Q: What does r²SCAN+D3(BJ) give for MoSnS4 [P-6m2]?
A: The lattice constant a is 3.375 Å, the lattice constant c is 12.21 Å, the density is 4.729 g/cm³ and the mean distance to the nearest neighbour is 2.497 Å.

Q: What does DFT (PBEsol) give for SnGeSi2O8 [C2] (under biaxial strain of +3.6% in the (001) plane)?
A: The lattice constant a is 7.393 Å, the lattice constant b is 7.378 Å, the lattice constant c is 7.189 Å, the density is 3.180 g/cm³, the mean distance to the nearest neighbour is 1.667 Å and the strain normal to the (001) plane is -0.841 %.

Q: What does DFT (PBEsol) give for Sr3CaHF7 [Amm2]?
A: The lattice constant a is 4.026 Å, the lattice constant b is 8.023 Å, the lattice constant c is 11.38 Å, the density is 3.947 g/cm³ and the mean distance to the nearest neighbour is 2.419 Å.

Task: estimate the DFT (PBE) result for TeSe2 [P43212].
Answer: lattice constant a 6.488 Å, lattice constant c 9.173 Å, density 4.912 g/cm³, mean distance to the nearest neighbour 2.617 Å, shortest distance from Te to its first shell of neighbours 2.617 Å and longest distance from Te to its first shell of neighbours 2.809 Å

Task: estimate the DFT (PBEsol) result for PtCu [Amm2].
Answer: lattice constant a 2.657 Å, lattice constant b 2.635 Å, lattice constant c 8.104 Å, density 15.14 g/cm³, mean distance to the nearest neighbour 2.557 Å and shortest distance from Pt to another atom 2.557 Å
As measured, PtCu (hongshiite, R-3m) has a density of 15.75 g/cm³.

Q: What does rev-vdW-DF2 give for Sc2Ge2Te5 [P-3m1]?
A: The lattice constant a is 4.169 Å, the lattice constant c is 17.06 Å, the density is 5.647 g/cm³ and the mean distance to the nearest neighbour is 2.916 Å.

Q: What does DFT (PBE) give for AlCu [P-6m2] (+2% uniaxial strain along [1-100])?
A: The lattice constant a is 2.830 Å, the lattice constant c is 4.064 Å, the density is 5.428 g/cm³, the mean distance to the nearest neighbour is 2.593 Å, the shortest distance from Al to its first shell of neighbours is 2.593 Å and the longest distance from Al to its first shell of neighbours is 2.830 Å.
Experimentally, unstrained AlCu (body-centered orthorhombic) has a density of 5.13 g/cm³.

Q: What does PBE+D3(BJ) give for Mo2V2S7Te [P3m1] (-1% biaxial strain in the (0001) plane)?
A: The lattice constant a is 3.157 Å, the lattice constant c is 24.04 Å, the density is 5.166 g/cm³, the mean distance to the nearest neighbour is 2.393 Å, the shortest distance from Mo to its first shell of neighbours is 2.372 Å and the longest distance from Mo to its first shell of neighbours is 2.401 Å.

Q: What does DFT (PBE) give for normal spinel magnesium orthostannate?
A: The lattice constant a is 8.666 Å, the density is 4.721 g/cm³ and the mean distance to the nearest neighbour is 2.025 Å.
As measured, it has a = 8.6 Å (H1_1 (spinel type), diffraction) and a density of 4.74 g/cm³.

Q: What does DFT (PBEsol) give for Na6CdCl8 [Fm-3m]?
A: The lattice constant a is 11.20 Å, the density is 2.523 g/cm³ and the mean distance to the nearest neighbour is 2.720 Å.

Task: estimate the rev-vdW-DF2 result for TaNbTe4 [P-6m2] (under biaxial strain of -1% in the (0001) plane).
Answer: lattice constant a 3.626 Å, lattice constant c 13.94 Å, density 8.204 g/cm³, mean distance to the nearest neighbour 2.798 Å, shortest distance from Ta to its first shell of neighbours 2.797 Å and longest distance from Ta to its first shell of neighbours 2.797 Å

Q: What does DFT (PBE) give for Hf2CoNi3Si4 [C222] (-1.5% biaxial strain in the (100) plane)?
A: The lattice constant a is 5.365 Å, the lattice constant b is 9.557 Å, the lattice constant c is 5.211 Å, the density is 8.754 g/cm³, the mean distance to the nearest neighbour is 2.362 Å and the shortest distance from Ni to its first shell of neighbours is 2.245 Å.

Task: estimate the r2SCAN meta-GGA result for NbSiC2 [P3m1] (under biaxial strain of +2% in the (0001) plane).
Answer: lattice constant a 3.288 Å, lattice constant c 10.79 Å, density 4.769 g/cm³, mean distance to the nearest neighbour 1.968 Å, shortest distance from C to its first shell of neighbours 1.867 Å and longest distance from C to its first shell of neighbours 2.179 Å

Task: estimate the DFT (PBEsol) result for MgCdS2 [R3m] (under biaxial strain of +2% in the (0001) plane).
Answer: lattice constant a 4.146 Å, lattice constant c 19.48 Å, density 3.451 g/cm³, mean distance to the nearest neighbour 2.479 Å, shortest distance from Mg to its first shell of neighbours 2.447 Å and longest distance from Mg to its first shell of neighbours 2.488 Å

Task: estimate the DFT (PBE) result for Cr2HF [P-4m2] (remark: not the ground state).
Answer: lattice constant a 2.848 Å, lattice constant c 5.255 Å, density 4.830 g/cm³, mean distance to the nearest neighbour 1.841 Å, shortest distance from Cr to its first shell of neighbours 1.728 Å and longest distance from Cr to its first shell of neighbours 1.728 Å

Q: What does DFT (PBE) give for Y2CrNi5 [R3m]?
A: The lattice constant a is 5.047 Å and the lattice constant c is 48.62 Å.